Bi1 Dy1 Pt1 (#216)
functional: DFT-r2SCAN
magnetization M: 1.6 μ_B/atom